Computed values

monoclinic HfO2, H_i-Nb_Hf, charge -1, spin 1/2, about C1 symmetry, nucleus: Hf with 7 O at 2.01 to 2.27 Å, 3.9 Å from the atom with the most spin
functional: HSE
remark: hardly checked against measurements for such a metal; the isotropic part lacks core polarization
principal ¹⁷⁷Hf hyperfine value (smallest in size): 5.39 MHz
principal ¹⁷⁷Hf hyperfine value (middle in size): 5.41 MHz
principal ¹⁷⁷Hf hyperfine value (largest in size): 6.51 MHz

AlN, V_Al-Hf_Al, charge 0, spin 1, about Cs symmetry, nucleus: Hf with 5 N at 1.95 to 2.60 Å, part of the defect, 4.3 Å from the atom with the most spin
functional: HSE
remark: the isotropic part lacks core polarization
principal ¹⁷⁷Hf hyperfine value (smallest in size): -0.44 MHz
principal ¹⁷⁷Hf hyperfine value (middle in size): -1.14 MHz
principal ¹⁷⁷Hf hyperfine value (largest in size): -1.29 MHz

HfSiO4 in I41/amd, F on O's site next to Ti on Hf's site, charge -1, spin 1, about Cs symmetry, nucleus: Hf with 8 O at 2.10 to 2.31 Å, 3.55 Å from the atom with the most spin
functional: HSE
remark: hardly checked against measurements for such a metal; the isotropic part lacks core polarization
principal ¹⁷⁷Hf hyperfine value (smallest in size): 5.94 MHz
principal ¹⁷⁷Hf hyperfine value (middle in size): 6.26 MHz
principal ¹⁷⁷Hf hyperfine value (largest in size): 6.56 MHz